Simulation summary

When ZnAl4As4S (R3m) (-3.6% biaxial strain in the (0001) plane, other dimensions held) is calculated with TASK, the electron effective mass m* is 0.32 m₀.